surface-hydroxylated m-HfO2(-111) (2.3 OH_t and 2.3 OH_br per nm²), C atom (bonded to 3 H and In, and to Hf of the surface) of intact adsorbed InMe3, 0.76 nm⁻² coverage by HSE06 ΔSCF on r2SCAN+rVV10 geometries (remark: not checked against measurements) -> C 1s binding energy shift with respect to C bound to 3 H and one In in gaseous trimethylindium -0.87 eV
amorphous SiOCN with 11% H (modelled as Si40O40N18C10H14), reaction Si-O + NH3 → Si-NH2 + H-O of one molecule with one Si-O bond, at one 1.64 Å bond picked as typical, with the attacked Si bonded to 4 O, and the leaving O to 2 Si at an angle of 114° to the bond by transition-state theory on r2SCAN+rVV10 (remark: not checked against measurements; the glass is a bond-switching model; the search may have missed a lower form; no tunnelling or back reaction) -> lg A at 900 °C (prefactor A in s⁻¹, incl. ZPVE contribution) 13.8